Relaxed structures from a DFT study of Zn on Si's site near the interface of amorphous SiO2 on amorphous InGaZnO4

They can include metastable forms and reference structures, such as a clean host or a free molecule. Learned potentials proposed many of the starting structures, and made any amorphous part.

A periodic cell (Ga20In20O150Si34Zn21, charge +2), relaxed in r2SCAN:
245
Lattice="11 0 0 0 11 0 0 0 26.3236" pbc="T T T"
O 6.89 4.583 0.032
Si 9.298 10.12 0.12
O 7.606 10.011 0.214
O 4.7 10.311 0.151
O 9.762 0.591 0.433
O 6.71 1.939 0.396
Zn 0.471 5.824 0.547
O 1.552 7.512 0.516
Zn 8.846 2.191 0.558
O 4.639 3.808 0.579
Ga 6.259 0.206 0.711
O 2.16 2.543 0.726
O 2.039 10.441 0.823
In 5.41 5.842 0.942
O 9.57 6.069 0.989
O 6.651 7.51 1.162
O 10.002 9.101 1.202
In 8.647 7.607 1.89
Ga 0.913 8.79 1.865
Zn 3.025 3.916 1.954
O 9.099 3.311 2.119
In 1.903 1.052 2.183
O 1.106 4.796 2.179
O 6.051 10.878 2.491
Zn 4.601 9.449 2.597
O 4.306 5.465 2.705
Ga 10.73 3.678 2.83
O 2.7 8.513 2.809
O 10.966 7.55 3.092
O 6.018 2.937 3.183
O 0.71 10.286 3.191
O 0.492 2.089 3.328
Zn 7.871 2.574 3.348
O 3.508 10.982 3.327
O 3.181 2.571 3.425
Zn 3.666 7.065 3.721
O 8.162 8.599 3.657
Ga 5.554 4.59 3.816
Zn 0.843 5.986 3.837
Zn 7.453 10.364 3.779
O 7.012 5.716 3.911
In 5.05 1.271 3.97
O 8.561 0.942 4.139
Ga 2.262 9.874 4.129
O 5.128 8.319 4.195
O 10.394 4.618 4.465
In 10.646 0.671 4.612
Zn 6.843 7.5 4.803
In 9.977 8.28 4.775
O 2.411 6.237 4.956
Ga 2.554 2.234 5.141
In 8.451 5.014 5.301
O 6.251 10.973 5.259
O 1.722 0.6 5.44
O 4.774 4.654 5.503
O 7.315 3.272 5.606
O 2.635 9.087 5.708
O 10.118 10.026 5.798
O 4.27 1.932 5.898
O 8.636 7.017 5.862
Zn 5.054 9.428 5.862
O 1.855 3.627 6.146
In 7.946 1.274 6.236
O 10.114 1.946 6.238
Ga 3.112 4.989 6.246
O 0.214 7.192 6.151
Zn 10.889 3.743 6.286
Ga 1.96 7.58 6.508
Ga 5.663 3.521 6.71
O 6.219 8.03 6.825
O 9.424 4.845 7.279
In 2.074 10.552 7.29
O 3.182 6.44 7.404
O 6.212 1.879 7.533
Ga 9.953 6.729 7.455
O 4.3 10.16 7.522
Ga 4.612 0.981 7.613
Zn 9.95 9.962 7.72
O 6.449 4.916 7.816
O 7.942 10.725 7.811
Zn 5.266 6.699 7.935
Ga 7.441 8.885 7.903
O 3.96 3.888 8.038
Zn 10.491 1.742 8.208
O 1.694 8.672 8.213
O 2.886 1.278 8.274
O 9.164 8.236 8.295
O 8.63 2.248 8.403
O 0.34 0.034 8.488
Ga 7.994 4.016 8.548
Ga 2.433 3.007 8.683
O 0.59 3.354 8.661
O 0.335 6.259 8.751
Ga 7.176 1.183 9.161
In 2.27 6.963 9.401
O 4.358 7.564 9.48
O 5.329 0.573 9.577
Zn 5.178 4.384 9.593
Ga 10.786 4.753 9.604
O 6.786 8.893 9.623
In 4.749 9.543 9.73
O 6.726 3.124 9.846
O 8.943 4.875 9.916
Zn 1.017 9.725 9.989
O 2.683 2.842 10.529
O 3.376 5.532 10.567
O 6.165 5.852 10.617
O 8.017 0.551 10.806
O 2.91 10.313 10.79
In 8.372 9.169 10.881
O 10.289 10.043 10.89
In 3.767 1.21 10.963
O 1.458 8.065 11.098
Ga 7.864 5.708 11.225
O 0.435 4.985 11.336
Ga 4.69 6.706 11.341
Ga 9.818 0.632 11.636
O 9.758 2.444 11.58
Zn 2.308 4.339 11.637
In 7.548 2.526 11.684
O 8.886 7.168 11.684
O 4.714 8.576 11.947
O 5.524 1.997 12.027
In 0.237 6.914 12.371
Zn 10.053 4.04 12.504
O 7.878 4.441 12.595
O 0.93 1.089 12.718
In 2.689 9.066 12.698
O 7.499 9.368 12.787
O 4.546 6.094 13.109
O 3.483 1.141 13.214
O 9.668 0.034 13.472
Si 5.084 1.37 13.459
O 2.115 7.072 13.518
Ga 5.682 9.054 13.491
O 0.789 2.01 13.563
O 2.534 4.433 13.568
Zn 8.448 7.816 13.581
O 10.328 8.383 13.576
O 1.166 10.256 13.638
O 10.363 5.484 13.699
O 5.814 10.97 13.739
O 7.848 1.992 13.822
Zn 7.742 0.018 13.95
Si 3.199 5.925 13.966
Si 10.65 9.864 14.122
In 6.938 3.748 14.546
O 6.598 7.749 14.472
O 4.008 9.182 14.524
O 5.132 2.551 14.585
In 2.926 2.7 14.615
Zn 9.558 2.193 14.81
Si 9.745 5.4 15.2
O 8.979 3.986 15.317
O 8.614 6.597 15.357
O 6.278 5.291 15.586
O 3.44 5.826 15.568
Si 6.967 6.715 15.664
O 10.211 9.804 15.684
Si 4.051 9.687 16.091
O 1.971 2.086 16.215
O 10.973 5.594 16.193
O 10.168 1.344 16.284
O 5.391 10.581 16.292
O 7.917 10.917 16.432
O 2.76 10.568 16.489
Si 9.575 10.933 16.688
O 4.294 3.738 16.962
Si 3.59 5.206 17.061
O 6.671 7.388 17.089
O 4.229 8.451 17.109
Si 6.508 0.242 17.237
Si 2.424 0.967 17.277
O 6.242 1.856 17.29
O 2.094 5.006 17.653
Si 0.547 5.492 17.693
Si 4.91 2.576 17.932
Si 5.28 7.524 17.922
O 4.509 6.106 18.039
O 3.78 1.43 18.064
O 9.9 10.607 18.234
O 0.493 6.986 18.318
O 1.282 0.744 18.375
O 10.599 4.479 18.512
O 6.465 10.634 18.734
Si 10.854 0.606 19.107
O 10.053 2.002 19.273
O 5.35 3.207 19.347
O 5.772 8.148 19.333
O 2.559 8.095 19.607
Si 10.343 3.502 19.775
Si 1.115 7.362 19.755
Si 5.85 9.682 19.902
O 4.298 9.994 20.265
O 3.121 3.999 20.432
O 1.317 5.98 20.556
O 0.146 8.359 20.574
O 0.128 10.993 20.563
O 0.666 3.445 20.691
Si 4.707 3.898 20.656
O 9.116 4.072 20.687
Si 3.303 8.856 20.842
O 5.244 5.413 20.851
Si 1.762 4.535 21.099
O 6.676 9.854 21.267
Si 0.576 9.698 21.398
O 4.045 7.712 21.735
O 2.167 9.62 21.696
O 5.007 3.027 21.979
Si 4.996 6.449 22.07
Si 8.832 3.972 22.276
O 6.46 6.995 22.434
O 7.564 3.027 22.554
O 1.914 4.702 22.693
O 10.856 9.765 22.822
Si 6.748 10.405 22.807
O 6.066 0.866 22.942
O 8.878 8.051 22.851
Si 6.117 2.466 23.006
O 10.182 3.455 22.994
O 8.528 5.421 22.996
O 8.339 10.619 23.096
Si 7.84 6.886 23.219
O 4.356 5.588 23.314
Si 9.417 9.472 23.441
Si 2.917 5.067 23.891
O 6.084 9.405 23.87
O 5.764 2.972 24.513
Si 10.575 3.461 24.566
O 2.361 6.351 24.732
O 0.732 2.366 24.828
O 2.977 3.705 24.787
O 7.567 6.919 24.832
O 9.632 9.407 25.033
O 2.825 9.103 25.084
O 2.98 0.931 25.154
O 10.909 4.948 25.172
O 9.124 3.201 25.295
Si 2.242 2.388 25.428
In 8.711 5.289 25.639
In 6.205 8.461 25.641
Si 2.754 7.587 25.706
Si 3.118 10.483 25.918
Si 5.941 3.267 26.09
O 4.309 7.306 26.194

A periodic cell (Ga20In20O150Si34Zn21, charge -2), relaxed in r2SCAN:
245
Lattice="11 0 0 0 11 0 0 0 26.3236" pbc="T T T"
O 6.902 4.536 -0.002
O 4.772 10.29 0.025
Si 9.314 10.042 0.116
O 7.625 9.955 0.169
O 9.77 0.525 0.384
O 6.743 1.878 0.361
O 4.659 3.741 0.541
O 1.541 7.467 0.5
Zn 8.859 2.122 0.63
Zn 0.471 5.76 0.624
Ga 6.29 0.154 0.714
O 2.182 2.517 0.712
O 2.111 10.466 0.769
In 5.417 5.78 0.941
O 9.566 6.008 1.004
O 6.687 7.428 1.138
O 9.992 9.017 1.196
Ga 0.901 8.67 1.94
Zn 2.972 3.884 2.009
In 8.662 7.527 1.966
In 1.889 1.002 2.18
O 9.024 3.215 2.186
O 1.053 4.719 2.22
O 6.077 10.788 2.465
O 4.29 5.377 2.657
Zn 4.641 9.374 2.689
O 2.68 8.441 2.793
Ga 10.669 3.6 2.881
O 6 2.839 3.121
O 10.915 7.44 3.1
O 0.727 10.226 3.12
O 3.517 10.914 3.248
O 0.405 1.977 3.278
O 3.113 2.503 3.413
Zn 7.861 2.493 3.531
Zn 3.644 6.983 3.709
O 8.179 8.576 3.679
Ga 5.572 4.503 3.768
O 7.028 5.633 3.862
Zn 7.388 10.296 3.895
In 5.018 1.208 3.969
Zn 0.743 5.883 4.022
Ga 2.257 9.858 4.127
O 5.143 8.172 4.153
O 8.57 0.809 4.266
O 10.324 4.497 4.502
In 10.664 0.593 4.68
Zn 6.827 7.414 4.844
In 9.966 8.206 4.827
O 2.439 6.133 4.925
Ga 2.55 2.212 5.174
O 6.069 10.84 5.215
O 1.788 0.53 5.348
O 4.778 4.58 5.419
In 8.385 4.959 5.394
O 7.338 3.138 5.503
O 2.754 8.987 5.623
O 8.584 6.977 5.817
O 10.68 9.823 5.805
O 4.27 1.924 5.86
Zn 4.948 9.313 5.911
O 0.234 6.934 6.039
O 1.829 3.619 6.119
Ga 3.166 4.943 6.293
In 8.026 1.266 6.396
O 10.183 1.819 6.35
Zn 10.879 3.629 6.41
Ga 1.975 7.502 6.437
Ga 5.63 3.493 6.705
O 6.175 7.952 6.831
O 9.462 4.788 7.265
O 8.207 10.42 7.34
In 1.967 10.467 7.26
O 3.226 6.437 7.383
O 6.154 1.808 7.494
Ga 10.075 6.608 7.499
O 4.195 10.148 7.54
Ga 4.475 0.968 7.603
O 6.581 4.914 7.563
Zn 10.083 9.771 7.709
Ga 7.512 8.767 7.821
O 3.969 3.902 7.879
O 2.696 1.329 8.043
Zn 5.258 6.652 8.045
O 1.543 8.55 7.973
O 9.215 8.072 8.233
O 8.507 2.254 8.396
Zn 10.392 1.654 8.5
O 0.318 10.964 8.531
Ga 2.42 3.026 8.608
Ga 7.942 4.07 8.573
O 0.565 3.302 8.717
O 0.419 6.144 8.751
Ga 6.771 1.499 9.292
In 2.219 7.173 9.43
O 4.995 0.768 9.525
O 4.341 7.691 9.461
O 6.861 9.064 9.527
Ga 10.763 4.706 9.679
O 6.608 3.307 9.849
In 4.82 9.651 9.753
Zn 4.877 4.273 9.903
O 8.917 4.965 9.87
O 3.186 3.139 10.324
Zn 1.009 10.268 10.377
O 6.149 5.938 10.491
O 3.337 5.712 10.56
O 7.565 0.67 10.69
In 8.343 9.683 10.843
O 3.055 10.189 10.838
O 10.191 10.458 11.033
In 3.397 1.232 11.13
O 1.324 8.198 11.1
O 1.272 1.147 11.224
Ga 7.838 5.774 11.233
Ga 4.729 6.776 11.345
O 9.662 2.546 11.377
O 0.467 5.016 11.35
Zn 2.325 4.408 11.555
In 7.569 2.546 11.738
O 8.88 7.231 11.659
O 5.415 2.119 12.047
O 4.783 8.572 12.01
Ga 10.636 1.081 12.055
In 0.129 6.976 12.343
Zn 10.281 3.931 12.593
O 7.69 4.509 12.573
In 2.69 8.984 12.739
O 7.505 9.53 12.747
O 4.568 6 13.059
O 3.43 1.204 13.324
O 2.135 6.964 13.434
Si 5.046 1.534 13.522
O 2.543 4.328 13.478
Zn 8.447 7.944 13.462
Ga 5.719 9.21 13.509
O 9.872 0.1 13.598
O 0.162 2.455 13.582
O 5.81 0.107 13.735
Zn 7.846 0.18 13.717
O 10.249 5.543 13.681
O 10.31 8.411 13.655
O 7.977 2.073 13.826
O 1.31 10.111 13.789
Si 3.207 5.798 13.892
Si 10.786 9.862 14.208
In 2.071 2.429 14.288
O 6.685 7.854 14.421
In 6.925 3.829 14.519
O 4.07 9.205 14.561
O 5.252 2.621 14.67
Zn 9.684 2.293 14.892
Si 9.698 5.456 15.201
O 8.913 4.07 15.41
O 3.428 5.759 15.509
O 8.652 6.696 15.478
O 6.295 5.42 15.574
Si 7.006 6.826 15.64
O 10.349 9.834 15.79
Si 4.072 9.761 16.092
O 10.995 5.568 16.162
O 2.089 2.249 16.265
O 5.446 10.586 16.333
O 10.105 1.406 16.457
O 2.805 10.689 16.463
O 7.986 10.819 16.581
Si 9.634 10.932 16.752
Si 3.635 5.177 16.997
O 6.617 7.541 17.039
O 4.448 3.789 17.059
O 4.151 8.555 17.17
Si 6.576 0.221 17.273
Si 2.495 1.081 17.263
O 6.344 1.835 17.356
O 2.14 4.981 17.636
Si 0.597 5.461 17.637
Si 5.011 2.576 17.941
Si 5.234 7.585 17.876
O 4.478 6.167 17.98
O 3.849 1.468 18.101
O 0.544 6.954 18.296
O 10.014 10.574 18.304
O 1.369 0.835 18.393
O 10.659 4.47 18.519
O 6.458 10.636 18.791
Si 10.951 0.617 19.111
O 5.731 8.134 19.334
O 10.105 1.984 19.35
O 5.449 3.146 19.404
O 2.598 8.1 19.613
Si 1.158 7.353 19.721
Si 10.394 3.499 19.775
Si 5.861 9.654 19.916
O 3.169 3.982 20.42
O 4.329 9.982 20.366
O 0.18 8.352 20.539
O 0.274 0.004 20.574
O 1.378 5.993 20.56
O 0.706 3.462 20.714
Si 4.752 3.849 20.658
O 9.164 4.07 20.696
O 5.293 5.361 20.874
Si 3.338 8.814 20.873
Si 1.819 4.543 21.082
O 6.725 9.778 21.271
Si 0.622 9.673 21.386
O 4.069 7.647 21.747
O 2.195 9.533 21.756
O 5.009 2.983 22
Si 5.039 6.403 22.079
Si 8.859 3.931 22.275
O 6.503 6.958 22.422
O 7.583 2.983 22.523
O 1.976 4.706 22.676
O 8.919 7.997 22.841
O 10.866 9.737 22.794
Si 6.775 10.341 22.802
O 6.101 0.81 22.915
Si 6.142 2.412 22.994
O 10.188 3.404 23.021
O 8.547 5.374 23.002
O 8.363 10.564 23.111
Si 7.871 6.845 23.226
O 4.415 5.556 23.341
Si 9.448 9.42 23.44
Si 2.957 5.056 23.894
O 6.113 9.332 23.852
O 5.803 2.911 24.496
Si 10.596 3.418 24.594
O 2.39 6.346 24.707
O 0.772 2.335 24.812
O 2.998 3.692 24.775
O 7.596 6.883 24.83
O 9.679 9.338 25.023
O 3.034 0.928 25.098
O 2.849 9.075 25.07
O 10.931 4.911 25.184
O 9.166 3.143 25.347
Si 2.281 2.365 25.425
In 8.728 5.242 25.657
Si 2.76 7.568 25.713
In 6.207 8.429 25.66
Si 3.171 10.477 25.878
Si 5.968 3.206 26.08
O 4.312 7.27 26.203

A periodic cell (Ga20In20O150Si34Zn21, charge -2), relaxed in r2SCAN:
245
Lattice="11 0 0 0 11 0 0 0 26.3236" pbc="T T T"
Si 9.324 10.033 0.106
O 4.767 10.266 0.051
O 7.632 9.934 0.165
O 9.768 0.513 0.402
O 6.734 1.855 0.364
O 1.557 7.441 0.512
Zn 8.847 2.105 0.635
O 4.659 3.72 0.551
Zn 0.472 5.744 0.612
Ga 6.292 0.127 0.725
O 2.182 2.482 0.722
O 2.104 10.425 0.785
In 5.428 5.756 0.951
O 9.569 5.989 1.005
O 6.688 7.413 1.145
O 10.01 8.999 1.173
In 8.67 7.525 1.948
Ga 0.923 8.668 1.931
Zn 2.98 3.859 2.005
In 1.893 0.978 2.194
O 9.017 3.21 2.184
O 1.056 4.697 2.207
O 6.083 10.76 2.48
O 4.289 5.364 2.662
Zn 4.647 9.349 2.719
O 2.704 8.426 2.812
Ga 10.67 3.582 2.868
O 5.992 2.816 3.132
O 10.933 7.434 3.095
O 0.739 10.211 3.123
O 0.394 1.957 3.268
O 3.524 10.896 3.271
O 3.103 2.492 3.427
Zn 7.855 2.483 3.524
Zn 3.652 6.962 3.732
O 8.186 8.568 3.662
Ga 5.565 4.484 3.773
O 7.024 5.61 3.843
Zn 7.399 10.282 3.91
In 5.027 1.179 3.987
Zn 0.762 5.868 3.98
Ga 2.259 9.839 4.147
O 5.146 8.156 4.214
O 8.568 0.809 4.269
O 10.343 4.485 4.492
In 10.663 0.583 4.679
In 9.957 8.172 4.821
O 2.424 6.12 4.926
Zn 6.83 7.394 4.852
Ga 2.562 2.202 5.192
O 6.091 10.82 5.248
O 1.787 0.523 5.354
O 4.772 4.589 5.422
In 8.4 4.951 5.364
O 7.326 3.143 5.513
O 2.728 8.972 5.657
O 8.549 6.966 5.796
O 10.689 9.799 5.774
O 4.285 1.911 5.863
Zn 4.978 9.269 5.971
O 0.195 6.921 6.067
O 1.845 3.592 6.182
O 10.182 1.815 6.35
Ga 3.166 4.965 6.31
In 8.015 1.271 6.393
Zn 10.882 3.626 6.396
Ga 1.917 7.498 6.464
Ga 5.63 3.509 6.707
O 6.208 7.949 6.936
O 9.458 4.774 7.244
In 1.995 10.452 7.262
O 3.075 6.411 7.431
O 8.268 10.448 7.355
O 6.15 1.818 7.516
Ga 4.492 0.955 7.611
O 6.6 4.923 7.58
Ga 10.077 6.576 7.55
O 4.21 10.136 7.565
Zn 10.137 9.741 7.667
O 3.991 3.9 7.858
Ga 7.541 8.828 7.86
O 2.712 1.31 8.018
O 1.496 8.563 8.027
O 9.232 8.074 8.237
Zn 5.602 6.65 8.344
O 8.499 2.264 8.394
Zn 10.371 1.633 8.475
Ga 2.413 3.014 8.537
O 0.338 10.961 8.534
Ga 7.963 4.073 8.559
O 0.563 3.255 8.756
O 0.397 6.087 8.796
Ga 6.768 1.53 9.313
In 2.238 7.07 9.392
O 4.326 7.709 9.49
O 5.015 0.756 9.559
O 6.904 9.156 9.567
Ga 10.758 4.638 9.747
Zn 4.825 4.239 9.838
O 8.92 5.002 9.841
In 4.804 9.664 9.805
O 6.59 3.349 9.853
O 3.204 3.089 10.242
Zn 0.977 10.001 10.266
O 6.215 6.109 10.375
O 3.398 5.637 10.543
O 7.644 0.756 10.692
In 8.449 9.811 10.838
O 2.917 10.284 10.819
O 10.341 10.652 11.027
O 1.356 8.16 11.063
In 3.469 1.266 11.207
Ga 7.881 5.875 11.179
O 9.723 2.661 11.321
Ga 4.73 6.804 11.318
O 0.479 5.035 11.392
Zn 2.303 4.294 11.512
O 8.951 7.307 11.611
In 7.612 2.633 11.725
O 1.474 1.713 11.874
O 4.784 8.665 11.976
Ga 10.688 1.242 12.123
O 5.464 2.097 12.075
In 0.161 6.984 12.361
O 7.667 4.617 12.517
Zn 10.242 4.019 12.662
O 7.556 9.594 12.687
In 2.704 9.024 12.763
O 4.59 6.053 13.025
O 3.576 1.058 13.397
O 2.592 4.303 13.419
O 2.151 6.97 13.399
Zn 8.48 8.006 13.419
Ga 5.761 9.277 13.49
O 9.896 0.149 13.574
Si 5.135 1.529 13.578
O 10.342 8.469 13.63
Zn 7.921 0.256 13.709
O 10.161 5.653 13.71
O 5.951 0.13 13.845
O 7.988 2.177 13.79
O 10.954 2.604 13.755
Si 3.217 5.777 13.841
O 1.323 10.17 13.79
In 1.974 2.286 14.007
Si 10.795 9.918 14.204
O 6.738 7.939 14.385
In 6.898 3.938 14.474
O 4.09 9.214 14.531
O 5.312 2.661 14.68
Zn 9.583 2.411 15.064
Si 9.654 5.545 15.246
O 8.818 4.191 15.464
O 6.269 5.535 15.518
O 3.423 5.758 15.46
O 8.651 6.807 15.559
Si 7.001 6.925 15.635
O 10.337 9.897 15.777
O 2.078 2.196 16.025
Si 4.025 9.747 16.075
O 10.973 5.576 16.174
O 5.389 10.561 16.372
O 2.743 10.655 16.418
O 9.928 1.429 16.568
O 7.934 10.721 16.64
Si 9.569 10.914 16.792
Si 3.628 5.167 16.945
O 4.473 3.801 17.006
O 6.552 7.632 17.017
Si 2.445 1.106 17.114
O 4.056 8.528 17.142
Si 6.529 0.186 17.301
O 6.323 1.803 17.356
O 2.139 4.945 17.593
Si 0.597 5.423 17.636
Si 4.979 2.565 17.89
O 4.458 6.156 17.944
Si 5.167 7.595 17.854
O 3.782 1.492 17.985
O 1.304 0.932 18.248
O 0.539 6.906 18.315
O 10.022 10.535 18.32
O 10.675 4.411 18.515
O 6.387 10.638 18.832
Si 10.971 0.614 19.07
O 5.652 8.13 19.323
O 10.088 1.94 19.404
O 5.383 3.111 19.375
O 2.575 8.051 19.647
Si 1.124 7.324 19.743
Si 10.393 3.462 19.788
Si 5.8 9.635 19.938
O 3.154 4.025 20.429
O 4.277 9.953 20.422
O 0.142 8.346 20.527
O 0.431 10.986 20.493
Si 4.734 3.831 20.642
O 1.309 5.979 20.614
O 0.703 3.432 20.731
O 9.163 4.055 20.701
O 5.326 5.324 20.877
Si 3.312 8.755 20.914
Si 1.793 4.532 21.107
O 6.682 9.732 21.286
Si 0.621 9.662 21.361
O 4.066 7.589 21.765
O 2.161 9.433 21.82
O 4.986 2.958 21.984
Si 5.049 6.355 22.087
Si 8.847 3.909 22.277
O 6.502 6.93 22.446
O 7.56 2.973 22.523
O 1.96 4.67 22.703
O 10.798 9.811 22.723
O 8.918 7.99 22.844
Si 6.722 10.315 22.809
O 6.06 0.791 22.901
Si 6.117 2.392 22.983
O 10.171 3.369 23.026
O 8.554 5.355 23.012
O 8.302 10.547 23.133
Si 7.88 6.829 23.234
O 4.418 5.502 23.343
Si 9.423 9.43 23.423
Si 2.959 5.016 23.905
O 6.054 9.316 23.866
O 5.784 2.88 24.494
Si 10.59 3.392 24.596
O 2.401 6.308 24.723
O 0.765 2.309 24.821
O 2.999 3.653 24.789
O 7.613 6.877 24.84
O 9.701 9.358 25.002
O 3.022 0.89 25.111
O 2.854 9.043 25.081
O 10.928 4.886 25.181
Si 2.275 2.33 25.434
O 9.162 3.122 25.354
In 8.728 5.22 25.659
Si 2.771 7.536 25.721
In 6.204 8.406 25.664
Si 3.169 10.443 25.894
Si 5.959 3.182 26.076
O 4.323 7.241 26.209
O 6.894 4.514 26.306

A periodic cell (Ga20In20O150Si34Zn21, charge +3, net moment 1 μB), relaxed in r2SCAN:
245
Lattice="11 0 0 0 11 0 0 0 26.3236" pbc="T T T"
O 6.899 4.485 0.049
Si 9.313 10.046 0.142
O 7.619 9.917 0.212
O 6.688 1.833 0.324
O 4.577 10.239 0.335
Zn 0.515 5.734 0.513
O 1.592 7.402 0.524
O 9.753 0.498 0.581
Zn 8.805 2.093 0.553
O 4.637 3.723 0.564
Ga 6.242 0.104 0.658
O 2.099 2.46 0.693
O 1.889 10.326 0.775
In 5.428 5.759 0.914
O 9.632 5.915 1.105
O 6.755 7.368 1.125
O 10.013 8.961 1.161
Ga 0.893 8.727 1.823
Zn 3.007 3.845 1.893
In 8.713 7.487 1.983
In 1.744 0.98 2.11
O 9.047 3.182 2.146
O 1.109 4.721 2.168
Zn 4.503 9.474 2.4
O 6.061 10.901 2.466
O 4.304 5.449 2.659
Ga 10.682 3.648 2.792
O 2.67 8.483 2.772
O 10.944 7.519 3.137
O 6.023 2.919 3.166
O 0.653 10.239 3.183
O 3.419 10.969 3.171
O 0.435 2.055 3.337
O 3.132 2.563 3.385
Zn 7.866 2.528 3.47
Zn 3.634 7.034 3.64
Ga 5.583 4.598 3.748
O 8.21 8.616 3.686
In 4.926 1.28 3.811
O 7.036 5.747 3.84
Zn 0.848 5.934 3.806
Zn 7.38 10.324 3.773
O 5.127 8.326 4.091
Ga 2.241 9.862 4.081
O 8.507 0.845 4.338
O 10.366 4.602 4.421
In 10.658 0.614 4.632
Zn 6.83 7.511 4.797
O 2.42 6.221 4.923
In 10.005 8.27 4.859
Ga 2.521 2.256 5.105
O 5.909 10.689 5.104
In 8.458 5.082 5.274
O 1.772 0.568 5.357
O 4.821 4.687 5.421
O 7.408 3.282 5.523
O 2.653 9.024 5.638
O 4.267 1.924 5.795
O 8.569 7.062 5.873
Zn 4.783 9.228 5.85
O 10.496 9.956 5.933
O 1.831 3.641 6.122
Zn 10.887 3.776 6.223
Ga 3.155 4.978 6.229
O 0.184 7.058 6.201
O 10.326 1.904 6.33
In 8.184 1.442 6.373
Ga 1.927 7.539 6.469
Ga 5.687 3.527 6.621
O 6.083 7.978 6.828
O 9.435 4.824 7.242
In 1.895 10.575 7.215
O 6.222 1.829 7.378
O 3.098 6.422 7.421
O 4.143 10.201 7.439
Ga 4.518 1.024 7.52
Ga 9.946 6.684 7.566
O 7.934 10.674 7.632
O 3.985 3.929 7.774
O 6.488 4.864 7.765
Ga 7.385 8.842 7.846
Zn 9.886 9.953 7.796
Zn 5.212 6.599 8.017
O 1.622 8.701 8.131
O 2.749 1.349 8.158
O 9.097 8.213 8.265
Zn 10.599 1.826 8.393
O 8.68 2.243 8.354
Ga 8.026 4.023 8.512
Ga 2.52 3.109 8.633
O 0.243 0.001 8.727
O 0.213 6.229 8.928
O 0.688 3.38 8.994
Ga 7.068 1.16 9.071
O 5.199 0.662 9.42
In 2.1 7.068 9.418
O 4.231 7.573 9.477
O 6.612 8.992 9.514
In 4.604 9.594 9.487
Zn 5.193 4.099 9.605
O 6.815 3.02 9.786
Ga 10.703 4.752 9.914
O 8.834 4.975 9.898
Zn 1.176 9.883 10.01
O 3.542 3.258 10.246
O 5.896 5.719 10.514
O 7.962 0.454 10.567
O 3.017 10.357 10.733
O 2.887 5.869 10.918
In 3.757 1.313 10.984
Ga 7.636 5.718 11.147
O 1.379 8.341 11.124
In 7.838 9.45 11.103
Ga 4.505 6.705 11.259
O 8.259 7.391 11.539
In 7.753 2.398 11.574
O 9.781 2.814 11.589
Zn 2.193 4.162 11.569
O 0.315 5.06 11.625
O 1.821 2.088 11.754
O 5.789 1.761 12.061
O 4.756 8.425 12.075
Ga 0.075 1.654 12.233
O 10.222 0.064 12.499
O 7.513 4.404 12.512
In 0.527 7.003 12.493
In 2.883 9.354 12.791
Zn 10.178 4.088 13.121
O 7.325 9.468 13.14
O 3.735 0.685 13.164
O 4.59 5.929 13.162
O 10.295 8.598 13.231
Si 5.191 1.391 13.534
Zn 8.628 7.634 13.453
O 2.388 4.506 13.559
O 2.302 7.202 13.598
Ga 5.76 8.543 13.642
Si 10.76 10.075 13.687
O 10.023 6.127 13.772
O 1.342 10.218 13.837
O 0.378 2.498 13.851
In 5.936 4.482 13.896
In 2.481 2.384 14.003
Si 3.152 5.872 14.007
O 8.394 1.966 14.102
O 4.669 2.837 14.143
O 6.899 7.251 14.364
O 6.144 0.593 14.476
O 4.312 9.161 14.628
Zn 7.759 10.677 14.575
O 7.766 2.604 14.923
O 9.696 4.07 15.122
O 9.832 10.363 15.085
Si 9.923 5.633 15.343
O 3.575 5.798 15.572
O 6.58 5.035 15.712
Zn 0.004 2.712 15.758
Si 7.14 6.514 15.843
O 1.995 2.173 16.031
O 8.758 6.53 16.033
O 0.299 5.804 16.16
Si 4.128 9.666 16.194
O 2.903 10.704 16.321
O 9.799 1.592 16.537
Si 9.566 0.059 16.613
O 5.49 10.349 16.674
O 7.934 10.756 16.658
O 4.475 3.756 16.946
O 6.465 7.457 16.942
Si 2.532 1.082 17.126
Si 3.685 5.153 17.066
O 3.991 8.402 17.188
O 6.334 1.794 17.386
Si 6.564 0.197 17.483
O 2.203 4.936 17.679
Si 0.682 5.476 17.7
Si 5.028 2.605 17.931
Si 5.171 7.548 17.924
O 3.833 1.516 17.982
O 10.225 10.45 17.957
O 4.529 6.081 18.09
O 1.377 0.879 18.201
O 10.728 4.313 18.343
O 0.515 6.893 18.446
Si 0.009 0.512 18.948
O 6.548 10.719 19.026
O 10.133 1.846 19.241
O 5.761 8.188 19.29
O 5.415 3.225 19.366
Si 10.434 3.371 19.665
O 2.545 8.006 19.743
Si 1.099 7.279 19.892
Si 5.833 9.651 20.022
O 3.185 4.092 20.415
O 4.269 9.944 20.36
O 0.357 10.848 20.355
O 0.753 3.345 20.597
O 9.2 3.947 20.561
Si 4.763 3.926 20.658
O 1.249 5.904 20.702
O 0.118 8.273 20.693
O 5.365 5.412 20.917
Si 3.299 8.79 20.956
Si 1.788 4.452 21.114
Si 0.596 9.659 21.398
O 6.604 9.683 21.43
O 4.082 7.66 21.826
O 2.154 9.519 21.831
O 4.989 3.016 21.969
Si 8.86 3.925 22.146
Si 5.043 6.405 22.153
O 7.564 3.02 22.467
O 6.456 7.003 22.626
O 1.938 4.523 22.717
O 8.594 5.428 22.73
O 10.765 9.944 22.73
O 6.028 0.855 22.904
O 10.167 3.402 22.948
O 8.902 8.077 22.857
Si 6.677 10.378 22.905
Si 6.127 2.455 22.96
Si 7.947 6.829 23.183
O 8.258 10.613 23.202
O 4.369 5.492 23.34
Si 9.406 9.514 23.439
Si 2.939 4.94 23.899
O 5.981 9.495 24.06
O 5.798 2.963 24.472
Si 10.557 3.378 24.518
O 0.721 2.282 24.765
O 3.003 3.579 24.797
O 2.38 6.217 24.758
O 7.767 6.794 24.82
O 9.705 9.443 25.02
O 2.829 8.993 25.089
O 2.947 0.813 25.165
O 10.89 4.858 25.159
O 9.128 3.094 25.284
Si 2.217 2.281 25.397
In 6.356 8.285 25.606
In 8.753 5.168 25.749
Si 2.789 7.474 25.703
Si 3.049 10.371 25.937
Si 5.936 3.186 26.06
O 4.359 7.225 26.17
